DFT results

When BaZn2Si2O7 [Cmcm] is calculated with hybrid DFT (HSE06), the calculated smallest direct band-gap energy Eg,dir is 5.47 eV.

We ran GW (G₀W₀@r2SCAN) on Al2Te4O11 [P21/c] (start: r²SCAN) and found that its calculated band-gap energy is 4.91 eV.

When RbLiZn2O3 [P42/mnm] is calculated with r2SCAN+rVV10, the magnetic moment per atom is 0.00 μB per atom.

We ran QSGW with the vertex on Sc2(CN2)3 [R-3c] and found that its bandgap Eg (QSGW + vertex) is 6.26 eV and its smallest direct gap in vertex-corrected quasiparticle self-consistent GW is 6.32 eV.

When α-NaFeO2-type SrHfN2 [R-3m] is calculated with DFT (r2SCAN), the average volume per atom is 14.3 Å^3/atom.

When Na2CO3 [P63/mmc] is calculated with r2SCAN+rVV10, the magnetic moment per atom is 0.00 μB per atom.

We ran DFT (r2SCAN) on interstitial He in V5Al2C3 [R-3m] and found that its change in total magnetic moment of the cell on adding one He atom is 0.00 Bohr magnetons.

When MgIn2S4 [P4122] is calculated with r2SCAN+rVV10, the volumetric mass density is 4.12 g cm⁻³, the E_compound − E_competing phases is -6 meV atom⁻¹ and the cohesion energy is 3.83 eV atom⁻¹. Experiment gives MgIn2S4 (spinel, Fd-3m) a density of 4.132 g/cm³ (X-ray density).